DFT results

DFT (r2SCAN) predicts that Ga2In2Co2Fe (space group Fmmm, no. 69) (remark: doubtful) has an avg. distance from Ga to its 6 NNs of 2.591 Å.

DFT (r2SCAN) predicts that GaSbO4 (space group P2_1/c, no. 14) has an avg. distance from Ga to its 6 NNs of 1.991 Å.

hybrid DFT (HSE06) predicts that Ga3InSc2N6 (space group Pm, no. 6) has an avg. distance from Ga to its 6 NNs of 2.150 Å.

DFT (r2SCAN) gives Ga2AlPd3O6 (space group C2/m, no. 12) an avg. distance from Ga to its 6 NNs of 1.969 Å and an avg. distance from Al to its 6 NNs of 1.901 Å.